First-principles data

r²SCAN-D4//ωB97X-D3(BJ) run on the gas-phase addition WO2Cl2 + HCOOH → WO(HCOO)(OH)Cl2 (remark: not checked against measurements; part of the path wasn't followed, so the barrier may be higher) finished: enthalpy of the singlet transition state for step 1 of 2 relative to the separated reactants at 298 K = -43.2 kJ/mol
PBE0-D3(BJ)//ωB97X-D3(BJ) run on gas-phase protolysis Pt(MeCp)(CH3)2I + HI → Pt(MeCp)(CH3)I2 + CH4 (remark: the same calculation in ωB97M-V missed its lab check on activation energies) finished: enthalpy of the singlet transition state for step 2 of 2 relative to the separated reactants at 298 K = 91.9 kJ/mol